With DD-RSH-CAM, we obtain for a La atom occupying a Ga lattice site in cubic Ga₇AlAs₈ (F4̄3m) (atomically ordered alloy, substitution at the 4a Wyckoff site, 4 neighbouring As atoms, average site–As distance 2.46 Å) (remark: a further charge may be stable) a stable dopant charge state q (the only one) of 0.00 e.

With r2SCAN with HSE06 band edges, we obtain for Pd at an interstitial site in cubic BAs (F4̄3m) (remark: a lower state may be missing; a further charge may be stable) a stable dopant charge state q (the only one) of 0.00 e.

With HSE06, we obtain for Cd on Zn's site in MgZn3Se4 (P-43m) (an ordered alloy) a stable dopant charge state q (the only one) of 0.00 e.

With DD-RSH-CAM, we obtain for Ca on Zn's site in ZnTe (F-43m) a stable dopant charge state q (the only one) of 0.00 e.

Calculations on a Sc atom occupying a Sb lattice site in monoclinic BiSbTe₃ (P2/m) (alloy with ordered site occupancies) with HSE06 (remark: this method missed its lab check) yield a stable dopant charge state q (the only one) of 0.00 e.

Calculations on an Er atom occupying a Bi lattice site in rhombohedral Bi₂Te₃ with DD-RSH-CAM (remark: this method missed its lab check) yield a stable dopant charge state q (the only one) of 0.00 e.

Calculations on a Be atom occupying a Cd lattice site in cubic Mg₃CdTe₄ (P4̄3m) (alloy with ordered site occupancies) with r2SCAN+rVV10 with HSE06 band edges yield a stable dopant charge state q (the only one) of 0.00 e.

Calculations on Bi on Sb's site in Al8SbAs7 (F-43m) (an ordered alloy) with HSE06 yield a stable dopant charge state q (the only one) of 0.00 e.